Computed values

Formula & Space group & Case & Method & Result \\
\hline
Al₃ScGe₂Se₂ & I4/mmm & - & r2SCAN meta-GGA & atomic volume 19.7 Å^3/atom \\
In4AgAu3As8 & P-1 & - & DFT (PBEsol) & average bond length from Ag to its 6 closest atoms 2.752 Å \\
SrRh6SbAs3 & P-6m2 & - & mBEEF & electronic DOS in a window of about ±0.4 eV centered on the Fermi energy 0.481 states/eV per atom \\
K₂FrAs & Fm3̄m & Si incorporated on the As sublattice (Si(As)), sublattice concentration 1/8 & HSE06 hybrid DFT & M_tot per cell 1 Bohr magnetons; largest local spin magnetic moment μ_spin 0.169 Bohr magnetons \\